Calculated properties

HSE06-D3(BJ)//r²SCAN+rVV10 run on methylated amorphous SiO2 as a model for SiOCH, with 2.8 Si–CH3 nm⁻² and 1.4 OH nm⁻², bis(acetylacetonato)dicarbonylruthenium adsorbed on a full inhibitor layer of (dimethylamino)trimethylsilane (bound by SiMe3(NMe2) + H* → SiC3H9* + C2H7N; 0.7 per nm²), 1.45 nm² cell (remark: not checked against measurements; one patch of a glass that a learned potential made; the slab may have a lower form) finished: molecular adsorption energy (negative if bound) = -1.09 eV
rev-vdW-DF2//r²SCAN+rVV10 run on bare TiN(100), H2 adsorbed on a full inhibitor layer of bis(dimethylamino)dimethylsilane (bound by SiMe2(NMe2)2 → SiC4H12N* + C2H6N*; 1.1 per nm²), 1.78 nm² cell (remark: r2SCAN+rVV10 missed its lab check on layers' densities and losses) finished: molecular adsorption energy (negative if bound) = -0.02 eV
r²SCAN+rVV10 run on OH-terminated amorphous HfO2 (6.7 OH nm⁻²), dimethylbis(methylcyclopentadienyl)hafnium adsorbed on a full inhibitor layer of aniline (bound by aniline + OH* → C6H6N* + H2O; 4.2 per nm²), less one molecule per cell,, 1.19 nm² cell (remark: not checked against measurements; one patch of a glass that a learned potential made) finished: molecular adsorption energy (negative if bound) = -0.84 eV
r²SCAN+rVV10 run on amorphous Si3N4 with 4.3 NH2 and 4.3 NH per nm², (2,4-dimethylpentadienyl)(ethylcyclopentadienyl)ruthenium adsorbed on a full inhibitor layer of acetic acid (bound by AcOH + NH2* → C2H3O2* + NH3; 4.3 per nm²), 1.16 nm² cell (remark: not checked against measurements; one patch of a glass that a learned potential made; the slab has a lower form) finished: molecular adsorption energy (negative if bound) = -0.96 eV
r²SCAN+rVV10 run on pristine W(110), dicarbonyl(methylcyclopentadienyl)(nitrosyl)molybdenum adsorbed on a full inhibitor layer of aniline (bound by aniline → C6H6N* + ½ H2; 2.0 per nm²), less one molecule per cell,, 1.48 nm² cell (remark: not checked against measurements; the adsorbed molecule has taken so much charge that it has all but reacted) finished: molecular adsorption energy (negative if bound) = -6.24 eV
ωB97M-V//r²SCAN+rVV10 run on hydroxylated monoclinic ZrO2(-111) with 4.5 bridging OH nm⁻², tetrakis(dimethylamido)zirconium adsorbed on a full inhibitor layer of acetic acid (bound by AcOH + OH* → C2H3O2* + H2O; 4.5 per nm²), less one molecule per cell,, 1.33 nm² cell (remark: not checked against measurements) finished: molecular adsorption energy (negative if bound) = -1.22 eV
optB88-vdW//r²SCAN+rVV10 run on amorphous TiO2 with 4.1 OH per nm², bis(ethylcyclopentadienyl)ruthenium adsorbed on a full inhibitor layer of bis(dimethylamino)dimethylsilane (bound by SiMe2(NMe2)2 + H* → SiC4H12N* + C2H7N; 2.0 per nm²), less one molecule per cell,, 1.46 nm² cell (remark: not checked against measurements; one patch of a glass that a learned potential made) finished: molecular adsorption energy (negative if bound) = -1.27 eV
optB88-vdW//r²SCAN+rVV10 run on pristine Ru(0001), tetrakis(tert-butoxo)hafnium adsorbed on a full inhibitor layer of butylphosphonic acid (bound by BuPO3H2 → PC4H10O3* + ½ H2; 5.7 per nm²), 1.57 nm² cell (remark: not checked against measurements; the reference layer relaxed to a lower form) finished: molecular adsorption energy (negative if bound) = -1.10 eV
rev-vdW-DF2//r²SCAN+rVV10 run on pristine Cu(111), dichlorobis(cyclopentadienyl)hafnium adsorbed on a full inhibitor layer of acetylacetone (enol) (bound by Hacac → C5H7O2* + ½ H2; 2.7 per nm²), less one molecule per cell,, 1.48 nm² cell (remark: not checked against measurements; the inhibitors move aside, over an unknown barrier) finished: molecular adsorption energy (negative if bound) = -0.84 eV
rev-vdW-DF2//r²SCAN+rVV10 run on amorphous Al2O3 with 7.2 OH per nm², (1-ethyl-1,4-cyclohexadiene)(ethylbenzene)ruthenium adsorbed, 1.11 nm² cell (remark: not checked against measurements; one patch of a glass that a learned potential made; the slab has a lower form) finished: molecular adsorption energy (negative if bound) = -1.06 eV
HSE06-D3(BJ)//r²SCAN+rVV10 run on amorphous InGaZnO4 with 6.9 OH per nm², MoO2Cl2 adsorbed on a full inhibitor layer of aniline (bound by aniline + OH* → C6H6N* + H2O; 4.3 per nm²), less one molecule per cell,, 1.16 nm² cell (remark: not checked against measurements; one patch of a glass that a learned potential made; the slab has a lower form) finished: molecular adsorption energy (negative if bound) = -1.22 eV
optB88-vdW//r²SCAN+rVV10 run on a-Si2N2O with NH2, OH and NH surface densities of 1.7, 3.4 and 3.4 nm⁻², MoCl5 adsorbed, 1.18 nm² cell (remark: not checked against measurements; includes a surface proton's move; one patch of a glass that a learned potential made; the slab has a lower form) finished: molecular adsorption energy (negative if bound) = -1.45 eV
rev-vdW-DF2//r²SCAN+rVV10 run on native copper oxide modeled as Cu2O(100) with 5.6 bridging OH nm⁻², bis(ethylcyclopentadienyl)ruthenium adsorbed on a full inhibitor layer of acetic acid (bound by AcOH + OH* → C2H3O2* + H2O; 5.6 per nm²), less one molecule per cell,, 1.43 nm² cell (remark: not checked against measurements) finished: molecular adsorption energy (negative if bound) = -0.60 eV
rev-vdW-DF2//r²SCAN+rVV10 run on pristine Mo(110), HfCl4 adsorbed on a full inhibitor layer of (dimethylamino)trimethylsilane (bound by SiMe3(NMe2) → SiC5H14N* + ½ H2; 2.0 per nm²), less one molecule per cell,, 1.54 nm² cell (remark: not checked against measurements) finished: molecular adsorption energy (negative if bound) = -3.08 eV
r²SCAN+rVV10 run on OH-terminated amorphous Ta2O5 (4.7 OH nm⁻²), MoF6 adsorbed, 1.27 nm² cell (remark: not checked against measurements; includes a surface proton's move; one patch of a glass that a learned potential made; the slab has a lower form) finished: molecular adsorption energy (negative if bound) = -1.63 eV
HSE06-D3(BJ)//r²SCAN+rVV10 run on amorphous MoO3 surface bearing 4.1 OH groups per square nanometer, a model of the native oxide on Mo metal, bis(cyclopentadienyl)dimethylhafnium adsorbed, 1.46 nm² cell (remark: not checked against measurements; one patch of a glass that a learned potential made) finished: molecular adsorption energy (negative if bound) = -0.95 eV
optB88-vdW//r²SCAN+rVV10 run on model Ru native oxide: disordered RuO2 overlayer on Ru(0001), 3.8 OH per nm², (dimethylamino)trimethylsilane adsorbed, 1.57 nm² cell (remark: not checked against measurements; includes a change of the surface's moments; includes a rearrangement of the surface; its electronic state is in doubt; one patch of a glass that a learned potential made) finished: molecular adsorption energy (negative if bound) = -1.50 eV